Simulation summary

1. orthorhombic Mg2Cd2ZnS5 [Imm2]: PET-OMat-S (machine-learned potential) (remark: without LO-TO splitting) highest phonon wavenumber at q = 0 (without LO–TO splitting) 385 1/cm
2. tetragonal Mg3LaZr2 [P4/mmm]: WC density of states within about 0.2 eV of the Fermi energy 1.195 states/eV per atom
3. SnMo2S8 [C2/m]: HSE06 density of states within about 0.4 eV of the Fermi energy 0.264 states/eV per atom
4. orthorhombic PbCd2HgSe4 [Aem2]: r2SCAN average electron effective mass 0.52 m0
5. trigonal TiMoS2Se2 [P3m1]: MGGAC density of states within about 0.2 eV of the Fermi energy 0.243 states/eV per atom
6. rhombohedral Cu3AuS2 [R32]: MACE-MPA-0 (machine-learned potential) single-crystal elastic constant C44 1.72 GPa, Hill-averaged Poisson ratio 0.433
7. monoclinic Rh4Ni3 [Cm]: SevenNet-0 (machine-learned potential) bulk elastic modulus 250 GPa
8. trigonal Ac2SiCl2 [P-3m1]: LDA (VWN) average electron effective mass 0.28 m0